Simulation summary

Compound  Space group  Case  Functional  Remark  Result
anatase (titanium(IV) oxide)  -  N$_\text{O}$-N$_\text{O}$ pair, charge +1, spin 1/2, about Cs symmetry, nucleus: Ti with 4 O at 1.88 to 1.93 Å and 2 N at 1.93 to 2.09 Å, 2.09 Å from the atom with the most spin  PBEsol on HSE06 geometries  not checked against measurements; this charge is never the stable one  C$_{Q}$(⁴⁷Ti) 36.8 MHz
polar orthorhombic hafnium(IV) oxide  Pca2$_{1}$, No. 29  Mg$_\text{Hf}$-Ti$_\text{Hf}$ pair, charge -1, spin 1/2, about C1 symmetry, nucleus: Ti with 7 O at 1.78 to 2.52 Å, part of the defect, 3.53 Å from the atom with the most spin  PBEsol on HSE06 geometries  not checked against measurements; this charge is never the stable one; the electron may be partly the host's own; the sign means little, as η is near 1  C$_{Q}$(⁴⁷Ti) -37.4 MHz
tetragonal SrTiO3  I4/mcm  vanadium (V, which isn't a vacancy) on Ti's site, charge 0, spin 1/2, about C1 symmetry, nucleus: Ti with 6 O at 1.87 to 2.05 Å, 3.87 Å from the atom with the most spin, mean of 2 alike  PBEsol on HSE06 geometries  not checked against measurements; some of the distortion may be the host's own  C$_{Q}$(⁴⁷Ti) 3.86 MHz
aluminium nitride (AlN)  -  Ti$_\text{Al}$ center, charge 0, spin 1/2, about Cs symmetry, nucleus: Ti with 4 N at 1.96 to 2.06 Å, part of the defect and with the most spin  DD-PBE0 on HSE06 geometries  not checked against measurements  C$_{Q}$(⁴⁷Ti) 41.1 MHz
beta-trisilicon tetranitride  -  B$_\text{Si}$-Ti$_\text{Si}$ pair, charge 0, spin 1/2, about Cs symmetry, nucleus: Ti with 4 N at 1.86 to 1.96 Å, part of the defect, 1.96 Å from the atom with the most spin  HSE06  not checked against measurements  C$_{Q}$(⁴⁷Ti) 20.7 MHz; asymmetry parameter η 0.32